Within r2SCAN, lithium nitride hydride(123) (I41/a) is found to have a surface energy of 0.64 J/m².
La4Ga6O15(101) (Ima2) was studied in r2SCAN, where its surface energy equals 1.17 J/m².
Sc2Si3(111) (Cmcm) was studied in r2SCAN, where its surface energy equals 0.93 J/m².
Within r2SCAN+D4, BiCu2SbS4(012) (P21/m) is found to have a surface energy of 0.46 J/m².
Within r2SCAN+rVV10, VGaAl2(114) (I4/mmm) is found to have a surface energy of 1.27 J/m².
Within r2SCAN, AcWN3(11-20) (R3m) is found to have a surface energy of 1.40 J/m².
Within r2SCAN, rock-salt chromium mononitride(311) (Fm-3m) is found to have a surface energy of 2.76 J/m².
Within r2SCAN, the (100) surface of Sc3RuBr4 (Pnma) is found to have a surface energy of 0.07 J/m².
Within r2SCAN, HfGeAs(001) (P4/nmm) is found to have a surface energy of 0.85 J/m².
Within r2SCAN, Pt2In2O7(211) (Fd-3m) (remark: may be polar) is found to have a surface energy of 2.16 J/m².
Ir3Be2Al(10-12) (P-3m1) was studied in r2SCAN, where its surface energy equals 2.67 J/m².
Within r2SCAN, the (10-11) surface of Cs3In(O2)3 (R32) is found to have a surface energy of 0.25 J/m².